| Compound | Case | Method | Zn-P distance to the leaving ligand in the reactant [Å] | Total Wiberg-Mayer bond order to the leaving ligand | Relaxed force constant of the bond that breaks [N/m] | Bader charge on the leaving ligand in the reactant [e] | Electronic dissociation energy to unrelaxed fragments [kJ/mol] |
|---|---|---|---|---|---|---|---|
| gas-phase reaction Zn(acac)2(PMe3) → Zn(acac)2 + PMe3 | acac: acetylacetonato | PBE0-D3(BJ) | 2.401 | 0.28 | 69 | 0.22 | 131 |
| gas-phase reaction ZnMe2(PMe3) → ZnMe2 + PMe3 | - | PBE0-D3(BJ) | 2.676 | 0.12 | 18 | 0.12 | 53 |